quaternary Heusler MnFeCoGa (F-43m) | r²SCAN | Mn 3d partial density of states at the Fermi level per eV per Mn atom: 0.29 | Fe 3d partial density of states at the Fermi level per eV per Fe atom: 0.74 | Co 3d partial density of states at the Fermi level per eV per Co atom: 0.48 | Ga 4s partial density of states at the Fermi level per eV per Ga atom: 0.008 | Ga 4p partial density of states at the Fermi level per eV per Ga atom: 0.12
Fe3OF5 (C2/m) | r²SCAN+U | stiffness coefficient c44: 34.3 GPa | stiffness coefficient c55: 62.7 GPa | stiffness coefficient c66: 33.9 GPa | stiffness coefficient c15: -9.2 GPa | stiffness coefficient c25: 33.7 GPa | stiffness coefficient c35: -9.4 GPa